DFT results

At the a mean-field microkinetic model on RPBE//rev-vdW-DF2 (worse than guessing on published processes) level, thermal ALD of Ir on Ir(111) using IrCl3 and CH3CH(CH3)OH (doses: 10 Pa for 2 s then 100 Pa for 10 s, with 5 s purges) (remark: this model missed its lab check; unlimited, CVD-like growth from an endless supply of gas) shows a net Ir growth per cycle (200 °C) of 0.38 atoms/nm², a net Ir growth per cycle (300 °C) of 20 atoms/nm² and a net Ir growth per cycle (400 °C) of 960 atoms/nm².